Calculations on amorphous Fe66B22Nb12 with r2SCAN (remark: a learned potential made the glass) yield a ρ of 7.492 g/cm³, a mean coordination number (MCN) of 12.0, a mean bond length ⟨d⟩ of 2.516 Å and an energy of formation of 0.00573 eV atom⁻¹.
With r2SCAN+rVV10, we obtain for non-crystalline Ge<sub>7</sub>Sb<sub>54</sub>Se<sub>14</sub>Te<sub>25</sub> (remark: a learned potential made the glass) a ρ of 5.830 g/cm³, a modulus of elasticity of 24.5 GPa, a mean coordination number (MCN) of 2.82, a mean bond length ⟨d⟩ of 2.813 Å and an energy of formation of 0.0191 eV atom⁻¹.
With r2SCAN+rVV10, we obtain for amorphous Ga37Zn33In30 oxide (remark: a learned potential made the glass) a ρ of 5.840 g/cm³, a modulus of elasticity of 105 GPa, an average cation coordination number of 4.73, a mean bond length ⟨d⟩ of 2.008 Å and an energy of formation of -1.80 eV atom⁻¹.
Calculations on non-crystalline Sn<sub>0.58</sub>Zn<sub>0.22</sub>Hf<sub>0.14</sub>Ga<sub>0.06</sub>O<sub>1.75</sub> with r2SCAN+rVV10 (remark: a learned potential made the glass) yield a ρ of 6.834 g/cm³, a modulus of elasticity of 130 GPa, an average cation coordination number of 5.54, a mean bond length ⟨d⟩ of 2.053 Å and an energy of formation of -2.03 eV atom⁻¹.
With r2SCAN+rVV10, we obtain for amorphous Al36Nb36Ti28 oxide (remark: a learned potential made the glass) a ρ of 3.964 g/cm³, a modulus of elasticity of 106 GPa, an average cation coordination number of 5.21, a mean bond length ⟨d⟩ of 1.903 Å and an energy of formation of -3.07 eV atom⁻¹.
Calculations on a-B<sub>16</sub>Fe<sub>64</sub>Si<sub>20</sub> with r2SCAN (remark: a learned potential made the glass) yield a ρ of 6.635 g/cm³, a mean coordination number (MCN) of 11.8, a mean bond length ⟨d⟩ of 2.473 Å and an energy of formation of -0.0557 eV atom⁻¹.
Calculations on non-crystalline S<sub>31</sub>Sb<sub>5</sub>Te<sub>64</sub> with r2SCAN+rVV10 (remark: a learned potential made the glass) yield a ρ of 4.970 g/cm³, a modulus of elasticity of 18.7 GPa, a mean coordination number (MCN) of 2.26, a mean bond length ⟨d⟩ of 2.649 Å and an energy of formation of 0.101 eV atom⁻¹.
Calculations on non-crystalline As<sub>5</sub>S<sub>52</sub>Te<sub>43</sub> with r2SCAN+rVV10 (remark: a learned potential made the glass) yield a ρ of 4.143 g/cm³, a modulus of elasticity of 16.8 GPa, a mean coordination number (MCN) of 2.16, a mean bond length ⟨d⟩ of 2.452 Å and an energy of formation of 0.117 eV atom⁻¹.
Calculations on amorphous Ge10Te90 with r2SCAN+rVV10 (remark: a learned potential made the glass) yield a ρ of 5.575 g/cm³, a modulus of elasticity of 18.3 GPa, a mean coordination number (MCN) of 2.43 and an energy of formation of 0.107 eV atom⁻¹.
Calculations on non-crystalline Ta<sub>0.72</sub>Si<sub>0.28</sub>O<sub>2.36</sub> with r2SCAN+rVV10 (remark: a learned potential made the glass) yield a ρ of 5.972 g/cm³, a modulus of elasticity of 79.7 GPa, an average cation coordination number of 5.10, a mean bond length ⟨d⟩ of 1.871 Å and an energy of formation of -2.99 eV atom⁻¹.
Calculations on non-crystalline Ge<sub>22</sub>S<sub>52.3</sub>Te<sub>25.7</sub> with a learned potential yield a ρ of 3.480 g/cm³, an atomic number density ρ<sub>0</sub> of 31.95 atoms/nm³ and an average CN of 2.479.
Calculations on non-crystalline Al<sub>0.55</sub>Sr<sub>0.21</sub>Si<sub>0.15</sub>La<sub>0.09</sub>O<sub>1.47</sub> with a learned potential yield a ρ of 3.498 g/cm³, an atomic number density ρ<sub>0</sub> of 70.75 atoms/nm³ and an average cation coordination number of 4.959.
With r2SCAN+rVV10, we obtain for non-crystalline HfSiLaO<sub>x</sub>N<sub>y</sub> (Hf:Si:La = 44:31:25, O:N = 77:23) (remark: a learned potential made the glass) a ρ of 6.798 g/cm³, a modulus of elasticity of 116 GPa, an average cation coordination number of 5.67, a mean bond length ⟨d⟩ of 2.157 Å and an energy of formation of -3.04 eV atom⁻¹.
Calculations on amorphous Si39Hf37Al24 oxide with r2SCAN+rVV10 (remark: a learned potential made the glass) yield a ρ of 5.011 g/cm³, a modulus of elasticity of 95.8 GPa, an average cation coordination number of 4.77, a mean bond length ⟨d⟩ of 1.869 Å and an energy of formation of -3.27 eV atom⁻¹.
Calculations on non-crystalline In<sub>0.68</sub>Al<sub>0.2</sub>Si<sub>0.06</sub>Sn<sub>0.06</sub>O<sub>1.56</sub> with r2SCAN+rVV10 (remark: a learned potential made the glass) yield a ρ of 5.978 g/cm³, a modulus of elasticity of 109 GPa, an average cation coordination number of 5.41, a mean bond length ⟨d⟩ of 2.073 Å and an energy of formation of -2.13 eV atom⁻¹.
With r2SCAN+rVV10, we obtain for non-crystalline SiBO<sub>x</sub>N<sub>y</sub> (Si:B = 54:46, O:N = 89:11) (remark: a learned potential made the glass) a ρ of 2.097 g/cm³, a modulus of elasticity of 53.1 GPa, an average cation coordination number of 3.51, a mean bond length ⟨d⟩ of 1.537 Å and an energy of formation of -2.53 eV atom⁻¹.